Calculated properties

## ZnFePO<sub>5</sub> (P-1), neutral O vacancy (VO) (site 2 of 5), 32-atom cell
r2SCAN+rVV10 results
computed largest E<sub>g</sub> near the Fermi energy: 0.681 eV
computed energy gap between occupied and unoccupied states: 0.681 eV